DFT results

When Au<sub>5</sub>Cd [P-62m] is calculated with PET-MAD-S 1.6 (machine-learned potential), the elastic constant C44 is 22.23 GPa, the Poisson's ratio (Hill average) is 0.399, the longitudinal speed of sound in a polycrystal is 2.916 km/s, the transverse speed of sound in a polycrystal is 1.196 km/s and the elastic Debye temperature is 153.3 K.
When NbNiSn [F-43m] is calculated with DFT-PBEsol, the elastic constant C44 is 64.71 GPa, the Poisson's ratio (Hill average) is 0.308, the longitudinal speed of sound in a polycrystal is 5.412 km/s, the transverse speed of sound in a polycrystal is 2.849 km/s and the elastic Debye temperature is 366.0 K.
When VCr<sub>3</sub>S<sub>6</sub> [R-3] is calculated with MACE-MPA-0 (machine-learned potential) (remark: not the ground state), the elastic constant C44 is 47.16 GPa, the highest zone-centre vibration of the computed cell is 307.0 cm⁻¹, the Poisson's ratio (Hill average) is 0.214, the longitudinal speed of sound in a polycrystal is 5.767 km/s, the transverse speed of sound in a polycrystal is 3.478 km/s and the elastic Debye temperature is 438.9 K.
When CePdSb [P6<sub>3</sub>/mmc] is calculated with PET-OMat-S (machine-learned potential), the elastic constant C44 is 31.32 GPa, the Poisson's ratio (Hill average) is 0.314, the longitudinal speed of sound in a polycrystal is 3.686 km/s, the transverse speed of sound in a polycrystal is 1.918 km/s and the elastic Debye temperature is 219.5 K.